First-principles data

Formula  Space group  System  Method  Remark  Substitution energy E_sub [eV]
ordered Hf0.75Ti0.25O2  Pm  substitutional niobium on the hafnium site (NbHf) (site 3 of 3), 1 in 12  r²SCAN  doubtful: two programs disagree under PBEsol  2.93
post-perovskite magnesium metagermanate  Cmcm  substitutional platinum on the germanium site (PtGe), 1 in 6  vdW-DF-cx  doubtful: it includes the strain energy of another functional's geometry  3.55
AgCaS3Y  C2/m  substitutional bismuth on the sulfur site (BiS) (next to 4 Ag and 2 Y), 1 in 18  mBEEF  doubtful: it includes the strain energy of another functional's geometry  2.79
C3Sc4  I-43d  substitutional arsenic on the carbon site (AsC), 1 in 12  MACE-MPA-0 (machine-learned potential)  -  -1.00
CoGeSc2Si  C2/m  substitutional hafnium on the scandium site (HfSc) (6-fold site), 1 in 12  rMS-RPBEl  doubtful: it includes the strain energy of another functional's geometry  0.26
chalcopyrite ZnSnP2  I-42d  Zr substituting for Zn, 1 in 10  r2SCAN+D3(BJ)  -  0.78
Pb5S2SeTe2  C2  As substituting for S (site 1 of 2), 1 in 6  PBEsol  -  1.44
CaNRh  P42/mmc  substitutional gallium on the rhodium site (GaRh), 1 in 8  r2SCAN+SOC  -  0.43
4Hb-TaS2  P63/mmc  Sn substituting for Ta (site 2 of 2), 1 in 12  BEEF-vdW  -  4.02
Ca2PdPt3Zn4  P-4m2  substitutional gold on the zinc site (AuZn) (site 2 of 3), 1 in 16  r²SCAN  -  0.61
cubic perovskite potassium copper fluoride  -  substitutional aluminum on the copper site (AlCu), 1 in 7  HSE06  doubtful: the cells may differ in a second way, such as a distortion that only some of them made, so their differences needn't come from the stated change  -10.30
Cd3Hg3S4Se2  P3m1  substitutional arsenic on the selenium site (AsSe) (next to 4 Cd), 1 in 6  PBEsol+D3  doubtful: it includes the strain energy of another functional's geometry  1.96
InGa3PAs3  P3m1  S substituting for P, 1 in 4  MACE-MPA-0 (machine-learned potential)  -  -0.27
Be3Nb  R-3m  V substituting for Nb (16-fold site), 1 in 12  SevenNet-0 (machine-learned potential)  -  -0.24
AsLiO4Rb2  P21  substitutional cesium on the rubidium site (CsRb) (7-fold site), 1 in 8  r²SCAN  -  0.06
Ca3MgN  Pm-3m  substitutional bismuth on the magnesium site (BiMg), 1 in 8  MACE-MPA-0 (machine-learned potential)  -  -2.58
chalcopyrite cadmium germanium arsenide  I-42d  substitutional magnesium on the germanium site (MgGe), 1 in 8  MACE-MPA-0 (machine-learned potential)  -  -0.28
Al3La3RhSn2  P31m  substitutional germanium on the tin site (GeSn), 1 in 6  PET-OMAD-S (machine-learned potential)  -  -0.26
V2W  I4/mmm  substitutional chromium on the vanadium site (Cr_{V}), 1 in 18  PBEsol  -  -0.01
Mg8Ag2In  Imm2  Ga substituting for In, 1 in 4  r2SCAN+rVV10  -  -0.14
C3NSe4Y8  R-3m  substitutional phosphorus on the selenium site (PSe) (site 1 of 2), 1 in 8  HSE06  -  1.06
NTi2Zn MAX phase  -  substitutional sulfur on the nitrogen site (SN), 1 in 8  MACE-MPA-0 (machine-learned potential)  -  2.57
D019 SnTi3  P63/mmc  substitutional platinum on the tin site (PtSn), 1 in 6  rMS-RPBEl  doubtful: it includes the strain energy of another functional's geometry  -0.34
ordered ZrTiGe0.5Si0.5  P4mm  substitutional aluminum on the silicon site (AlSi), 1 in 4  HSE06  -  1.74